First-principles data

* monoclinic SnGeSi in C2/m, -2.4% biaxial strain in the (100) plane, other dimensions held: GFN1-xTB (tight binding) energy relative to the unstrained cell 15.73 meV/atom, mean in-plane stress, positive in tension -4.212 GPa
* orthorhombic NbPd2 in Immm: r2SCAN density 10.87 g/cm³, mean distance to the nearest neighbour 2.796 Å, lattice constant a 2.827 Å, lattice constant b 3.928 Å, lattice constant c 8.415 Å, mean distance from the Nb site to its 12 nearest neighbours 2.803 Å
* orthorhombic Sc2Si3 in Fdd2: rSCAN calculated band gap 0.0 eV
* trigonal MoReS3Te in P3m1: HSE06+D3(BJ) calculated band gap 0.0 eV
* orthorhombic TaAu in Cmme, at 5 GPa: r2SCAN calculated band gap 0.0 eV
* Li2BaSrP2 in Imm2: PET-OMAD-S (machine-learned potential) transverse speed of sound in a polycrystal 2.919 km/s, elastic Debye temperature 336.3 K
* tetragonal Pt4NiAu in P4/mmm: PBEsol volume 15 Å³/atom
* orthorhombic BaLaAgS3 in Cmcm: HSE06 formation energy -1.9 eV/atom
* LiNi2P2 in I4/mmm, +4.5% biaxial strain in the (001) plane: HSE06 calculated band gap 0.0 eV
* Rb2TiBr2Cl4 in I4/mmm: PBEsol shear modulus (Hill average) 6.86 GPa, Young's modulus (Hill average) 17.48 GPa, highest zone-centre vibration of the computed cell 332.4 cm⁻¹, energy of mixing from Rb2TiBr6 and Rb2TiCl6 in the Fm-3m structure 2.460 meV/atom, Poisson's ratio (Hill average) 0.275, longitudinal speed of sound in a polycrystal 2.562 km/s
* orthorhombic Tl5P3S3 in Pmm2: PBEsol+D3(BJ) (remark: doubtful: it includes the strain energy of another functional's geometry) formation energy 0.1 eV/atom
* monoclinic Na2LaBiTe4 in P2/m: PBEsol shear modulus (Hill average) 15.91 GPa, Young's modulus (Hill average) 40.35 GPa, Poisson's ratio (Hill average) 0.268, longitudinal speed of sound in a polycrystal 2.964 km/s, transverse speed of sound in a polycrystal 1.668 km/s, elastic Debye temperature 172.5 K
* InTeS in Cmcm: HSE06 volume 26 Å³/atom
* Mg3HgTe4 in P-43m, at 8 GPa: PBEsol+D3 volume 29 Å³/atom
* orthorhombic K2Se in Fdd2: PBEsol+D3 calculated smallest direct gap 2.127 eV
* WSiC2 in P63mc: PBEsol calculated band gap 0.0 eV
* rhombohedral SrPtCuZn in R3m: SG4 density of states within about 0.2 eV of the Fermi level 0.391 states/eV per atom, mean Fermi velocity 6.126 10⁵ m/s
* trigonal InGaAsBi in P3m1: r2SCAN volume 30 Å³/atom
* trigonal NaInZrF6 in P312: HSE06 lowest optical phonon at the zone centre (negative if imaginary) 43.44 cm⁻¹
* orthorhombic TaTi2N3 in Amm2: r2SCAN density of states within about 0.2 eV of the Fermi level 0.672 states/eV per atom, Drude plasma energy (mean over directions) 3.609 eV, resistivity times mean free path, ρλ (mean over directions) 11.37 10⁻¹⁶ Ω m²
* CsRbK2I4 in P2/m: BEEF-vdW transverse speed of sound in a polycrystal 1.300 km/s, elastic Debye temperature 115.0 K
* orthorhombic BeMgCd2Te2Se2 in Cmm2: r2SCAN electron effective mass 0.17 m_e
* Cs2Hg3Ti2S8 in P-1: PBEsol bulk modulus 17 GPa
* CsCl-type MnPd, +2.4% biaxial strain in the (001) plane: MACE-MPA-0 (machine-learned potential) (remark: not the ground state) lowest optical phonon at the zone centre (negative if imaginary) 170.3 cm⁻¹
* tetragonal Sr2CaAg in P4mm: HSE06 (remark: doubtful: it includes the strain energy of another functional's geometry) formation energy -0.1 eV/atom
* tetragonal Ti2N2O in I4/mmm: WC (remark: doubtful) hole mass (harmonic mean over directions) 0.507 m_e
* orthorhombic Li3ClI2 in Imm2, -1.5% biaxial strain in the (001) plane: HSE06 calculated smallest direct gap 5.228 eV
* orthorhombic CoB in Cmcm: PBEsol lowest optical phonon at the zone centre (negative if imaginary) 202.8 cm⁻¹
* triclinic BaBS3 in P1: mBEEF (remark: doubtful: it includes the strain energy of another functional's geometry) formation energy -1.3 eV/atom
* AlN in F-43m: r2SCAN highest zone-centre vibration of the computed cell 742.5 cm⁻¹
* tetragonal Th4N4I3Br in I4mm: r2SCAN hole mass (harmonic mean over directions) 1.083 m_e
* Mn3MoS8 in R-3m: rVV10 (remark: doubtful) elastic constant C13 15.81 GPa, elastic constant C33 47.55 GPa, elastic constant C44 6.03 GPa, highest zone-centre vibration of the computed cell 352.3 cm⁻¹, largest spin moment on one atom 2.537 μB, Poisson's ratio (Hill average) 0.291